Computed values

Formula	Space group	Case	Method	Result
tetragonal NiRhZnGe	I-4m2	-	r2SCAN meta-GGA	mean Bader charge (Ni) -0.05 e; mean Bader charge (Rh) -0.62 e; mean Bader charge (Zn) 0.47 e; mean Bader charge (Ge) 0.20 e
cubic Ce₂Np₂N₇	Fd-3m	-	r2SCAN meta-GGA	mean Bader charge (Ce) 2.14 e; mean Bader charge (Np) 2.42 e; mean Bader charge (N) -1.30 e
monoclinic C₆H₆Br₃N	P2₁/m	-	r2SCAN+rVV10	mean Bader basin volume (C) 10.2 Å³; mean Bader basin volume (H) 4.8 Å³; mean Bader basin volume (N) 12.4 Å³; mean Bader basin volume (Br) 38.3 Å³
hexagonal La₂NiPdGe₂	P-6m2	-	r2SCAN meta-GGA	interband ε2 (3 eV) 10; interband ε2 (5 eV) 7.6
orthorhombic Na₂ThBr₆	Pnnm	-	r2SCAN+rVV10	calculated least direct gap with spin-orbit coupling 4.26 eV
InVSe3	P21/m	-	r2SCAN meta-GGA	nearest neighbours (V–Se) 2.39 Å; nearest neighbours (In–Se) 2.53 Å
orthorhombic LuGa	Cmcm	-	r2SCAN meta-GGA	shear modulus 53.8 GPa; Young's modulus 132 GPa; Poisson ratio 0.22; density 9.24 g/cm³; hydrostatic bulk modulus 79.2 GPa; universal anisotropy index 0.41
hexagonal Cs₃Fe₂Br₉	P6₃/mmc	-	r2SCAN+U+rVV10	mean Bader charge (Cs) 0.86 e; mean Bader charge (Fe) 1.47 e; mean Bader charge (Br) -0.61 e
ScInSnCl6	P312	-	HSE06 hybrid DFT	calculated band gap 3.6 eV
monoclinic Ca₄InAl	C2/c	-	r2SCAN meta-GGA	elastic constant (C46) 7.4 GPa
orthorhombic Pd₃GeBi₂	Cmc2₁	-	r2SCAN meta-GGA	nearest neighbours (Pd–Ge) 2.51 Å; nearest neighbours (Pd–Bi) 2.78 Å
monoclinic Sr₂GeSbAs	P2₁/m	121Sb Mössbauer spectrum	r2SCAN+rVV10	isomer shift against InSb (Sb) -0.06 mm/s; quadrupole coupling (Sb) 11.47 mm/s; field gradient Vzz (Sb) -26.2 ×10²¹ V/m²; field gradient's asymmetry (Sb) 0.78
YMgPt4Ga2	R-3m	-	r2SCAN meta-GGA	mean Bader basin volume (Y) 14.8 Å³; mean Bader basin volume (Mg) 4.7 Å³; mean Bader basin volume (Pt) 22.9 Å³; mean Bader basin volume (Ga) 12.5 Å³
La3Cu3In	Cmcm	-	r2SCAN meta-GGA	unscreened plasma energy of free electrons 2.58 eV; least unscreened plasma energy over polarisations 2.31 eV; lowest plasmon 11.87 eV; plasmonic quality −ε1/ε2 at 633 nm 0.49; sunlight absorbed by an opaque piece 37 %; daylight through a 10 nm film 29 %
Cs3Na2I5	Immm	-	r2SCAN shifted to the HSE06 gap with spin–orbit coupling	onset of direct absorption at 1 per μm 4.55 eV; calculated onset above band gap 0.09 eV; onset of direct absorption at 10 per μm 5.29 eV; direct absorption at 589 nm 0.00 per μm; efficiency of an ideal solar cell 0.5 μm thick by direct absorption 0.0 %
wurtz-kesterite Li₂CoSnS₄	-	-	r2SCAN meta-GGA	band centre from the valence band top (filled shells, S 3p) -2.46 eV
triclinic CrNb₃Se₆	P1	-	r2SCAN meta-GGA	mean Bader basin volume (Cr) 11.1 Å³; mean Bader basin volume (Nb) 14.2 Å³; mean Bader basin volume (Se) 26.1 Å³
monoclinic C₈H₁₀CdClN₅O₂S₂	P2₁	-	r2SCAN+rVV10	nearest neighbours (N–H) 1.01 Å; nearest neighbours (C–H) 1.08 Å; nearest neighbours (C–O) 1.26 Å; nearest neighbours (C–N) 1.32 Å; nearest neighbours (C–C) 1.36 Å; nearest neighbours (C–S) 1.72 Å
rhombohedral AgFeO₃	R-3	-	r2SCAN+U	plasma frequency 1.14 eV; rms Fermi velocity 2.11 ×10⁵ m/s; resistivity times mean free path 88.0 ×10⁻¹⁶ Ω m²; lowest plasma frequency 0.90 eV; highest plasma frequency 1.24 eV; resistivity times mean free path along best axis 75.3 ×10⁻¹⁶ Ω m²
triclinic C₁₅H₁₁NO₂	P-1	-	r2SCAN+rVV10 shifted to the HSE06 gap	refractive index at 589 nm (along a) 1.69; refractive index at 589 nm (at 33° from c) 1.90; refractive index at 589 nm (at 47° from b) 2.04
monoclinic BiIn₂GaS₆	C2/c	-	r2SCAN+rVV10	hole mass (at 6° from a) 0.86 m_e; hole mass (at 6° from the normal to the ab plane) 2.0 m_e; hole mass (along b) 2.1 m_e
monoclinic K₂Sc₂US₆	C2/m	-	r2SCAN+rVV10	electron mass (at 2° from a) 12 m_e; electron mass (along b) 18 m_e
tetragonal Li₂CaH₄	I4₁/amd	-	r2SCAN meta-GGA	electron effective mass 0.49 m_e
tetragonal YFeNiP₂	I-4m2	-	r2SCAN meta-GGA	nearest neighbours (Fe–P) 2.25 Å; nearest neighbours (Ni–P) 2.25 Å; nearest neighbours (Y–P) 2.98 Å